Simulation summary

Q: What does r2SCAN+rVV10 give for the band of the Al-O stretch of O bonded to two Al and Hf (one mode per cell) at the reacting site after the step O-H* + HfCl4 → O-HfCl3* + HCl on a-Al2O3 terminated by OH at an areal density of 7.2 nm⁻² (1.1 nm² cell) (remark: one small patch, and a learned potential made the glass; other bonds also changed, which the equation doesn't show; the product may have lower forms)?
A: The bond length averaged over the stretching bonds is 1.832 Å, the longitudinal interatomic force constant (Cartesian IFC) of the bond is 8.2 eV/Å² and the contribution of the assigned motion to the band is 38 %.

Q: What does r2SCAN with semicore states give for an O atom (bonded to 2 In and 2 Ga at 1.91 to 2.19 Å) in indium gallium oxide (amorphous, 1 In per 5 Ga) (defect-free, quenched sample 6) (remark: such values missed their lab check; a learned potential made the glass)?
A: The ¹⁷O NMR quadrupolar coupling parameter C_Q is 3.94 MHz.

Task: estimate the HSE result for Ir at the Ti position (Ir_Ti) in tetragonal SrTiO3 (I4/mcm) (net spin 3 μB at charge +2 and 2 μB at charge +1) (remark: depends on the cell's size; may include a distortion of the host itself).
Answer: generalized coordinate change ΔQ, charge states +2/+1 1.65 amu^½ Å and ΔR_max between charge states +2 and +1 0.08 Å

Q: What does ωB97M-V/SMD//B3LYP-D4 give for the second transition state of Si-O bond breaking during aqueous etching of SiO2 with HF (modeled by the Si(OH)2F-OSiH3 cluster) (4 further explicit waters, etchant at 1 mol/L, associative path; at this point: H transfer)?
A: The Si-O Wiberg bond order (bond to the leaving group) is 0.44, the IAO atomic charge at the Si centre is 1.96 e and the net atomic charge of the leaving O from IAO population analysis is -0.92 e.

Q: What does RPBE//r2SCAN+rVV10 give for initially bare Ru(10-10), after adsorbing 1.1 S per nm² (0.92 nm² cell) (remark: r2SCAN+rVV10 missed its lab check on level shifts; r2SCAN+rVV10's magnetism here may be an artefact)?
A: The work function is 4.59 eV and the work function change upon surface modification is 0.02 eV.

Q: What does HSE06-D3(BJ)//r2SCAN+rVV10 give for the reaction SiH2Cl2(g) → SiHCl2* + H* (dissociative adsorption) at two top atoms that face each other across a trough (bare Si and bare Si) on otherwise H-terminated Si(110) (1.25 nm² cell) (remark: r2SCAN+rVV10 missed its lab check on barriers; a barrierless path may exist)?
A: The activation barrier from the adsorbed state is 0.04 eV, the ΔETS with reactants at infinite separation as reference is -0.41 eV, the reverse reaction barrier is 2.13 eV and the overall kinetic barrier (largest cumulative energy climb between any state and a later one) is 0.04 eV.

Q: What does r2SCAN+rVV10 give for the ligand transfer F* + AlCl(CH3)2 → CH3* + AlFCl(CH3), which hands CH3 to a top In atom (originally bonded to 3 O and 3 F; already with 2 CH3 in place of as many F; already 2.7 Å from its original site) on fluorinated (111) surface of cubic bixbyite In2O3, 3.4 F atoms/nm² (1.78 nm² cell) (remark: other bonds change too)?
A: The zero-point contribution to the reaction energy with reactants and products both at infinite separation is 0.02 eV.

Q: What does HSE06 on r2SCAN geometries give for an O atom (bonded to 3 In and 1 Ga; 2.76 Å from the defect) at an O vacancy with one H 3.5 Å away (charge -1; as H on metal; the missing O was bonded to 3 In and 1 Zn; the metals nearest to the vacant site are In at 1.9 Å, In at 2.2 Å, In at 2.2 Å, In at 2.4 Å and Zn at 2.9 Å) in amorphous In-Ga-Zn oxide (In:Ga:Zn = 4:2:3) (remark: such values missed their lab check; a learned potential made the glass; it may ionize in a larger cell; metals trap two of the electrons, and in HSE06 such forms are almost never as stable as charge +1)?
A: The ¹⁷O NMR quadrupolar coupling parameter C_Q is 2.15 MHz.

Q: What does rev-vdW-DF2 give for the SiH2I–I bond-breaking step SiH2I2* → SiH2I* + I* on Si-terminated C54-TiSi2(111) with 5.9 I nm⁻² preadsorbed (1.36 nm² cell) (remark: this method missed its lab check on clean surfaces' barriers; the layer has a lower arrangement that the search missed; the surface itself rearranges)?
A: The forward activation barrier from the adsorbed reactant is 1.29 eV and the transition-state energy relative to the gas-phase reactant is 0.78 eV.

Task: estimate the r2SCAN with a full core hole result for an O atom (neighbours Zn at 1.88 Å (which has 3 O), Zn at 1.96 Å (4 O), Zn at 2.00 Å (4 O), Zn at 2.08 Å (4 O)) in gallium zinc oxide (amorphous, 1 Ga per 5 Zn) (defect-free, quenched sample 4, 1 eV broadening, energy scale calibrated to ZnO's measured peak) (remark: not checked against measurements; a learned potential made the glass).
Answer: peak absorption cross section at the oxygen K edge (1st peak out of 4) 0.90 Mb, O K-edge XAS peak cross-section (peak 2 of 4) 1.02 Mb, oxygen K-edge X-ray absorption cross section at peak 3 of 4 0.52 Mb and O K-edge NEXAFS peak height (absolute cross section, 4th of 4 peaks) 0.40 Mb

Task: estimate the r²SCAN result for Sc at the Zr position (Sc_Zr) in HfZrO4 (Cmmm).
Answer: number of singly occupied orbitals in the +1 charge state 0.0, number of singly occupied orbitals in the 0 charge state 1 and number of singly occupied orbitals in the -1 charge state 0.0

Task: estimate the HSE06 ΔSCF on r2SCAN geometries result for Cl at the C position (Cl_C) in 4H-SiC (4H polytype, charge +1, on the C site with 4 Si at 1.88 to 1.90 Å, atom: Cl with 4 Si at 2.25 to 2.62 Å, part of the defect) (remark: such values missed their lab check, which had only other elements; the ground state's spin is unsure).
Answer: Cl 2p XPS chemical shift vs. Cl on the C site (q = +3) -1.15 eV

Task: estimate the rev-vdW-DF2 result for Cl* on Si-terminated CoSi2(111) with N preadsorbed at a coverage of 5.4 nm⁻² (1.12 nm² cell) (remark: the surface itself rearranges; the layer rearranges into a lower form than its reference; may include a further rebuilding of the surface; the layer is metastable).
Answer: adsorbate net charge from Bader charge analysis -0.72 e, adsorption-induced work function change 0.20 eV and largest harmonic frequency of the adsorbed species 310 cm⁻¹

Task: estimate the GGA-PBEsol result for the band of the O-H stretch of hydrogen-bonded OH bonded to Si (the higher in wavenumber of 2 such; one mode per cell) at the reacting site after the step O-H* + HfCl4 → O-HfCl3* + HCl on α-quartz SiO2(10-10) with 7.6 vicinal silanols per nm² (1.3 nm² cell) (remark: the product may have lower forms).
Answer: bond length averaged over the stretching bonds 0.991 Å

Task: estimate the RPBE//rev-vdW-DF2 result for the elementary step *CH3NH → *CH3N + *H on tetragonal-phase MoSi2(110) with mixed Mo/Si termination.
Answer: forward activation barrier from the adsorbed reactant 1.12 eV

Task: estimate the LC-ωPBE-D3(BJ)/SMD//B3LYP-D4 result for the Si-O bond-breaking step in wet etching of low-k SiCOH (modeled by the Si(CH3)(OH)2-OSiH3 cluster) by aqueous OH⁻ (no further explicit waters, etchant at 1 mol/L, associative path) (remark: this method missed its lab check; the change with temperature is unreliable; with so few waters the barrier may be far off).
Answer: log10 of the reaction rate per bond in 1/s from the Eyring equation at 80 °C with 1 M etchant 3.6

Q: What does binary-encounter-Bethe (BEB) theory on G0W0 levels//ωB97X-D3(BJ) give for gaseous BeO (name: beryllium monoxide) (remark: not checked against measurements)?
A: The electron energy at the ionization cross section maximum is 71 eV.

Task: estimate the rev-vdW-DF2 result for Si-terminated RhSi(011) (MnP structure type) with Nb in place of one Si atom in the top plane (axes b < a < c) (remark: this method missed its lab check on pure metals; reference state: a whole plane shifted sideways, so it may depend on the slab's size).
Answer: seg. energy (ref. like site at depth 4.2 Å, negative favors this site) -0.17 eV

Task: estimate the r²SCAN result for an α-In2Se3-type monolayer of Al2SSe2 (Se-Al-S-Al-Se from the bottom) (in a form with both metals fourfold, on the polar form's lattice) (remark: not checked against measurements).
Answer: energy relative to the polar form 204.20 meV per 5-atom cell

Q: What does r2SCAN ΔSCF on r2SCAN+rVV10 geometries give for a surface O atom (bonded to 3 Zr, and to P of the adsorbate; 0.6 Å below the adsorbate-free surface's top heavy atom) beside reacted PCl3 (split into ClP (on O) and 2 × Cl (on Zr)) on hydroxyl-covered monoclinic ZrO2(-111) with a bridging OH density of 4.5 × 10¹⁴ cm⁻² (coverage 0.75 per nm²) (remark: its lab check passed, but had no case like this; other products may be lower)?
A: The binding energy Eb of the oxygen 1s level with respect to the vacuum level of the surface without adsorbates (calibrated to one measured line) is 536.44 eV, the O 1s chemical shift referenced to the substrate's own O 1s line is 1.78 eV, the initial-state contribution to the O 1s core-level shift relative to the substrate peak is 1.36 eV and the final-state (screening) contribution to the O 1s binding energy shift from the substrate line is 0.42 eV.

Task: estimate the harmonic transition-state theory on optB88-vdW//rev-vdW-DF2 result for the elementary step CH3OH* → CH3* + OH* on Mo(110) at an O precoverage of 8.0 nm⁻² (1.12 nm² cell) (remark: the same calculation in rev-vdW-DF2 missed its lab check on clean surfaces' barriers).
Answer: decadic logarithm of the forward rate coefficient in s⁻¹ at 200 °C 3.0, decadic logarithm of the forward rate coefficient in s⁻¹ at 300 °C 4.9, decadic logarithm of the forward rate coefficient in s⁻¹ at 400 °C 6.3 and log10(k_rev/s⁻¹) at 300 °C, per site at unit coverages -5.7

Q: What does r²SCAN give for zinc blende Al0.67Sc0.33N with Zn on 4.17% of the cation sites and O on 4.17% of the anion sites (stress-free, one quasi-random Al30Sc16Zn2N46O2 cell) (remark: not checked against measurements)?
A: The a is 4.544 Å.

Q: What does r2SCAN ΔSCF on r2SCAN+rVV10 geometries give for an O atom (bonded to H and C, and to La of the surface; accepting 2 H bonds from O, donating an H bond to O) of intact adsorbed iPrOH on (0001) face of hexagonal-phase La2O3 after hydroxylation, with OH at an areal density of 10.0 nm⁻² (coverage 0.83 per nm²) (remark: not checked against measurements; one of several forms of this termination; the surface is metastable, as it has a lower form; a little less sure, as it converged slowly)?
A: The O 1s XPS chemical shift vs. O bonded to H and C in gaseous propan-2-ol is -2.67 eV and the final-state (screening) part of the O 1s shift (relative to O bonded to H and C in gaseous iPrOH) is -1.96 eV.

Task: estimate the PBEsol on HSE06 geometries result for the Cu–In complex (Cu_i–In_Hf) in m-HfO2 (charge +1, spin 1/2, about C1 symmetry).
Answer: N↑ − N↓ summed over all Cu atoms 0.52 electrons, N↑ − N↓ summed over all Hf atoms 0.00 electrons, N↑ − N↓ summed over all In atoms 0.00 electrons and N↑ − N↓ summed over all O atoms 0.48 electrons